Within r2SCAN, ScRh2Ga3 [Cmcm, #63] is found to have an absorption cross section per particle volume (C_abs/V) for a small sphere immersed in water, 400 to 700 nm of 17 μm²/μm³ and an absorption cross section per particle volume (C_abs/V) for a small sphere immersed in water, 700 to 1350 nm of 5.2 μm²/μm³.